Task: estimate the LC-ωPBE-D3(BJ)/SMD//B3LYP-D4 result for the aqueous Si(OH)$_2$F-OSi(OH)$_3$ + HF$_2$⁻ reaction (Si–O cleavage, SiO$_2$ cluster model) (1 explicit waters beyond the reactants, c(etchant) = 1 mol/L, associative) (remark: this method missed its lab check; the change with temperature is unreliable; with so few waters the barrier may be far off).
Answer: log10 of the Eyring rate per bond in s⁻¹ (80 °C, 1 mol/L of etchant) 5.5